First-principles data

According to r2SCAN meta-GGA, rhombohedral Hf₃Pd₄ (R3̄) has a shortest Hf–Pd bond length of 2.69 angstrom and a distance between nearest palladium atoms of 2.77 angstrom. At the r2SCAN meta-GGA level, CaLa2Ga (Cmcm) shows an average Bader volume of Ca of 19.0 Å³, an average Bader volume of La of 37.5 Å³ and an average Bader volume of Ga of 38.8 Å³. At the r2SCAN meta-GGA level, NbNi4Pt (F-43m) shows a reflectivity for light of wavelength 450 nm of 63 %, a reflectivity for light of wavelength 550 nm of 62 %, a reflectivity for light of wavelength 633 nm of 63 % and a reflectivity for light of wavelength 650 nm of 63 %. According to r2SCAN meta-GGA, rhombohedral YMg₃Cu₈ (R3m) has an unscreened free-carrier plasma energy ħω_p of 4.40 eV, a lowest bare plasma energy over all polarisations of 3.93 eV, a lowest plasmon energy of 11.98 eV, a plasmonic figure of merit −ε′/ε″ at 633 nm of 1.1, a total solar absorptance of an opaque surface of 26 % and a daylight transmittance of a 10 nm film of 36 %. According to r²SCAN+rVV10, orthorhombic AlSbSe₃ (Cmc2₁) (remark: elastically unstable) has a C11 of 77.5 GPa, a C12 of 14.6 GPa, a C13 of 24.9 GPa, a C22 of 29.8 GPa, a C23 of 19.8 GPa and a C33 of 61.2 GPa. According to r²SCAN+U, tetragonal MnAs₂O₄ (P4₂/mbc) has a hole effective mass along the c axis of 2.0 mₑ. At the r²SCAN+rVV10 level, triclinic Rb₄MnAs₂S₈ (P1̄) shows a Rb 4p electron count per atom (filled states) of 6.0, a mean energy of the filled rubidium 4p states measured from the valence band edge of -10.63 eV, a Mn 3d electron count per atom (filled states) of 5.3, a mean energy of the filled manganese 3d states measured from the valence band edge of -2.39 eV, an As 4s electron count per atom (filled states) of 1.4 and a mean energy of the filled arsenic 4s states measured from the valence band edge of -13.31 eV. At the r2SCAN meta-GGA level, Sr6PtAg5 (Cmmm) shows a mean net atomic charge of Sr from Bader analysis of 1.30 e, a mean net atomic charge of Pt from Bader analysis of -1.87 e and a mean net atomic charge of Ag from Bader analysis of -1.18 e.